crystal; case; functional; remark; thermochemical threshold energy at 0 K [eV]
dissociative electron attachment to gas-phase BH2(OH) forming OH⁻ and BH2; -; CCSD(T)//ωB97X-D3(BJ); not checked against measurements; 4.69
electron-impact ion-pair formation from gas-phase BH(PH3) giving B(PH3)⁺ and H⁻; -; PBE0-D3(BJ)//ωB97X-D3(BJ); not checked against measurements; 10.46
ion-pair production in the gas phase (e + Te(OH)2 → Te(OH)⁺ + OH⁻ + e); -; CCSD(T)//ωB97X-D3(BJ); not checked against measurements; 9.70
reaction HfF2(NH3)(g) + e⁻ → HfF(NH3)⁺(g) + F(g) + 2e⁻; -; B2GP-PLYP-D3(BJ)//ωB97X-D3(BJ); "not checked against measurements; the spin-orbit correction may lower a closed shell slightly too much"; 12.65
the gas-phase dissociative electron attachment e⁻ + BaMe2 → BaMe + CH3⁻; -; B2GP-PLYP-D3(BJ)//ωB97X-D3(BJ); not checked against measurements; 1.96
e⁻ + C4F10 → [C2F5]⁻ + C2F5 (DEA, gas phase); parent molecule: decafluorobutane; ωB97M-V//ωB97X-D3(BJ); not checked against measurements; 1.83
gas-phase dissociative electron attachment e⁻ + YCl2(OiPr) → YCl2 + OiPr⁻; -; r²SCAN-D4//ωB97X-D3(BJ); not checked against measurements; 3.27
gas-phase dissociative electron attachment e⁻ + TaCl(NMe2) → TaCl⁻ + NMe2; -; CCSD(T)//ωB97X-D3(BJ); "not checked against measurements; a ground state's spin is unsure"; 3.14
the gas-phase dissociative electron attachment e⁻ + Si(allyl)H3 → SiH3⁻ + allyl; -; CCSD(T)//ωB97X-D3(BJ); not checked against measurements; 1.69
the gas-phase ion-pair formation e⁻ + AlFCl → AlF⁺ + Cl⁻ + e⁻; -; CCSD(T)//ωB97X-D3(BJ); not checked against measurements; 8.99
gas-phase dissociative electron attachment e⁻ + BCl2(OMe) → BCl2 + OCH3⁻; -; ωB97M-V//ωB97X-D3(BJ); not checked against measurements; 4.39
dissociative electron capture by gaseous CHF2CHF2 to give CHF2CF2 + H⁻; parent molecule: 1,1,2,2-tetrafluoroethane; B2GP-PLYP-D3(BJ)//ωB97X-D3(BJ); not checked against measurements; 3.79